Calculated properties

At the HSE level, CuFeBr2I2 in C2, monoclinic (remark: doubtful) shows a mean electron effective mass of 5.59 m_e.
At the r²SCAN level, Pd6AuCu2Sn3 in Pmmm, orthorhombic (remark: without LO-TO splitting) shows a highest zone-center phonon frequency of 195 cm-1.